| formula | case | theory | remark | result |
|---|---|---|---|---|
| substrate-free HfO₂ film with a thickness of 6 cation layers, cut parallel to the (001) plane of the polar Pca21 crystal | polar axis c, at +1.5% biaxial strain, bare, faces named by its polarization as cut | r²SCAN+rVV10 | not checked against measurements; the film left that phase as it relaxed, and what it became depends on the search | mean QTAIM charge of the cations in cation plane 1 from the surface at the positive end of the polarization 2.59 e; mean QTAIM charge of the cations in cation plane 2 from the surface at the positive end of the polarization 2.65 e; mean QTAIM charge of the cations in cation plane 3 from the surface at the positive end of the polarization 2.65 e; mean QTAIM charge of the cations in cation plane 4 from the surface at the positive end of the polarization 2.65 e; mean QTAIM charge of the cations in cation plane 5 from the surface at the positive end of the polarization 2.65 e; mean QTAIM charge of the cations in cation plane 6 from the surface at the positive end of the polarization 2.59 e |
| freestanding (001)-oriented nonpolar Pbcn Hf₀.₅Zr₀.₅O₂ thin film with a thickness of 8 cation layers | indexed on a 5.0 × 5.7 × 5.2 Å cell, Hf and Zr in alternate planes, bare | r²SCAN+rVV10 | not checked against measurements | mean cation Bader charge QB in cation layer 1 from the surface, averaged over the upper and lower faces 2.60 e; mean cation Bader charge QB in cation layer 2 from the surface, averaged over the upper and lower faces 2.67 e; mean cation Bader charge QB in cation layer 3 from the surface, averaged over the upper and lower faces 2.68 e; mean cation Bader charge QB in cation layer 4 from the surface, averaged over the upper and lower faces 2.68 e |
| a free-standing (111) film of 5 cation layers cut from non-polar orthorhombic (Pbcn) ZrO2 | indexed on a 5.0 × 5.6 × 5.2 Å cell, with 2 H2O taken up on each face per 48 Å² cell | r²SCAN+rVV10 | not checked against measurements; the Pbcn crystal isn't quite a minimum; it may have no barrier to the lower form; only metastable | mean cation Bader charge QB in cation layer 1 from the surface, averaged over the upper and lower faces 2.67 e; mean cation Bader charge QB in cation layer 2 from the surface, averaged over the upper and lower faces 2.69 e; mean cation Bader charge QB in cation layer 3 from the surface, averaged over the upper and lower faces 2.69 e |